DFT-r2SCAN run on Ba2Pd8P [Amm2, no. 38] finished: field gradient Vzz (Ba) = -4.55 ×10²¹ V/m², field gradient's asymmetry (Ba) = 0.38, quadrupole coupling size (Ba) = 26.0 MHz, highest NQR line (Ba) = 13.3 MHz, field gradient Vzz (P) = 1.93 ×10²¹ V/m², field gradient's asymmetry (P) = 0.70
r²SCAN shifted to the HSE06 gap run on ScIn(BO3)2 [R-3, no. 148] finished: onset of direct absorption at 1 per μm = 6.31 eV, calculated onset above band gap = 0.33 eV, onset of direct absorption at 10 per μm = 6.45 eV, direct absorption at 589 nm = 0.00 per μm, efficiency of an ideal solar cell 0.5 μm thick by direct absorption = 0.0 %
r²SCAN+U run on BaLa3Ni2O8 [Amm2, no. 38] finished: nearest neighbours (Ni–O) = 1.89 Å, nearest neighbours (La–O) = 2.33 Å, nearest neighbours (Ba–O) = 2.55 Å
r²SCAN+rVV10 run on LiSrBr3 [C2/c, no. 15] finished: volume = 29.9 Å³/atom
DFT-r2SCAN run on Sr4Mg3In [P4/mmm] finished: mean Bader charge (Sr) = 1.18 e, mean Bader charge (Mg) = -1.05 e, mean Bader charge (In) = -1.55 e
DFT-r2SCAN run on Mg2Ni5GeB2 [P4/mbm] finished: volume = 10.9 Å³/atom
DFT-r2SCAN run on Y4Ga12Sn [Im-3m, no. 229] finished: shear modulus = 22.5 GPa, Young's modulus = 61.4 GPa, Poisson ratio = 0.36, density = 6.45 g/cm³, hydrostatic bulk modulus = 73.7 GPa, universal anisotropy index = 0.34
r²SCAN+rVV10 run on CsYIn2Br6 [R3] finished: electron density of states mass = 3.5 m_e, effective density of conduction states at 300 K = 1.6e+20 per cm³, distance to the next conduction band = 0.17 eV, hole mass = 2.1 m_e, hole density of states mass = 1.9 m_e, effective density of valence states at 300 K = 6.6e+19 per cm³
r²SCAN+rVV10 run on Ba5La3Se8 [R-3m, no. 166] finished: mean Bader charge (Ba) = 1.32 e, mean Bader charge (La) = 1.70 e, mean Bader charge (Se) = -1.46 e
DFT-r2SCAN run on Ba3SrZn8 [P3m1, no. 156] finished: states at the Fermi level = 0.53 per eV per atom
DFT-r2SCAN run on Y3PdCd3Ge2 [P-62m] finished: states at the Fermi level = 0.27 per eV per atom
r²SCAN+rVV10 run on Cs2InSbI6 [R-3, no. 148] finished: mean Bader basin volume (Cs) = 45.2 Å³, mean Bader basin volume (In) = 24.6 Å³, mean Bader basin volume (Sb) = 23.6 Å³, mean Bader basin volume (I) = 53.1 Å³
DFT-r2SCAN run on MnRh4Ga3 [R-3m, no. 166] finished: elastic constant (C11) = 334 GPa, elastic constant (C12) = 147 GPa, elastic constant (C13) = 134 GPa, elastic constant (C33) = 350 GPa, elastic constant (C44) = 89.1 GPa, elastic constant (C14) = -8.0 GPa
DFT-r2SCAN run on Sr2Zn4SnSi3 [P-4m2, no. 115] finished: field gradient Vzz (Sr) = 2.61 ×10²¹ V/m², field gradient's asymmetry (Sr) = 0.03, quadrupole coupling size (Sr) = 19.3 MHz, highest NQR line (Sr) = 3.21 MHz, field gradient Vzz (Sn) = -19.5 ×10²¹ V/m², field gradient's asymmetry (Sn) = 0.00
DFT-r2SCAN run on Gd2YMg3AuGa2 [Amm2] finished: sizes of spin moments (with spin-orbit coupling, Gd) = 7.16 μB
r²SCAN+rVV10 run on Cs4Ca3InCl12 [Im-3m] finished: volume = 31.2 Å³/atom
DFT-r2SCAN run on Ba2LaInO5 [Cmc2_1, no. 36] finished: bulk over shear modulus = 2.36, longitudinal sound speed = 4.50 km/s, transverse sound speed = 2.34 km/s, mean sound speed = 2.62 km/s, Debye temperature = 300 K, minimum lattice thermal conductivity = 0.76 W/(m K)
r²SCAN+rVV10 run on KZrSe2F [P2_1/m, no. 11] finished: electron effective mass = 0.83 m_e
r²SCAN shifted to the HSE06 gap run on Cs2Pa(BO3)2 [R-3m, no. 166] finished: onset of direct absorption at 1 per μm = 3.70 eV, calculated onset above band gap = 0.80 eV, onset of direct absorption at 10 per μm = 7.01 eV, direct absorption at 589 nm = 0.00 per μm, efficiency of an ideal solar cell 0.5 μm thick by direct absorption = 1.6 %
DFT-r2SCAN run on Ti6Ni16Si7 G-phase finished: field gradient Vzz (Ti) = 2.47 ×10²¹ V/m², field gradient's asymmetry (Ti) = 0.00, quadrupole coupling size (Ti) = 14.7 MHz, highest NQR line (Ti) = 3.16 MHz
r²SCAN+rVV10 run on K2AgP [Cmcm, no. 63] finished: electrons per atom (filled shells, K 3p) = 6.0, band centre from the valence band top (filled shells, K 3p) = -14.55 eV, electrons per atom (filled shells, Ag 4d) = 9.8, band centre from the valence band top (filled shells, Ag 4d) = -4.14 eV, electrons per atom (filled shells, P 3p) = 4.6, band centre from the valence band top (filled shells, P 3p) = -1.12 eV
DFT-r2SCAN run on Sc7Ru2Te2 [Imm2] finished: formation energy = -0.75 eV/atom
DFT-r2SCAN run on AlB2-type CaGa2 finished: bulk modulus = 50 GPa
DFT-r2SCAN run on Tm8Rh5C12 [C2/m, no. 12] finished: plasma frequency = 2.19 eV, rms Fermi velocity = 3.84 ×10⁵ m/s, resistivity times mean free path = 41.3 ×10⁻¹⁶ Ω m², lowest plasma frequency = 1.62 eV, highest plasma frequency = 2.72 eV, resistivity times mean free path along best axis = 27.2 ×10⁻¹⁶ Ω m²